Simulation summary

clean Si(001)-(2×1) surface, band of the antisymmetric Si-Cl stretch of Cl bonded to Si (one mode per cell) at the reacting site after the step SiCl2(g) → SiCl2* (at the two atoms of one dimer (bare Si and bare Si)), A_cell = 2.4 nm² by rev-vdW-DF2 (remark: the product may have lower forms) => harmonic wavenumber 543 cm-1